## LaCa<sub>3</sub>O<sub>4</sub> in C2/m
r2SCAN results
volume: 14.7 Å³/atom

## Nb<sub>31</sub>TaMg<sub>16</sub>O<sub>96</sub> in P1
r2SCAN results
volume: 11.3 Å³/atom